When the band of the Si-O stretch of OH bonded to Si (mixed with the motion of the slab's own bonds; the higher in wavenumber of 2 such; 2 modes per cell) at the reacting site after the step O-HfCl3* + H2O → O-HfCl2(OH)* + HCl (earlier: HfCl4 binds at O-H and loses Cl as HCl) on Q³ α-cristobalite SiO2(101) surface (4.9 SiOH nm⁻²) (1.6 nm² cell) is calculated with PBEsol (remark: the product may have lower forms), the mean length of the bonds involved in the stretch is 1.621 Å.